r2SCAN+SOC predicts that BiLiO6Ti2 [R3] has a harmonic average of the effective mass of holes over crystal directions of 2.210 m_e.

As measured, Si (phase not stated) has a hole mass of 0.16 m_e (lowest hole mass). LDA predicts that lonsdaleite Si has a harmonic average of the effective mass of holes over crystal directions of 0.264 m_e.

GGA-PBE predicts that ordered Mg0.25Zn0.75O [Cm] (under biaxial strain of +1.5% in the (001) plane) has a harmonic average of the effective mass of holes over crystal directions of 0.631 m_e, a total energy per atom referenced to zero strain of 2.809 meV per atom and a mean biaxial stress (tension positive) of 2.521 GPa.

LDA gives AlInN4Sc2 [P2/m] (remark: doubtful) a harmonic average of the effective mass of holes over crystal directions of 0.446 m_e.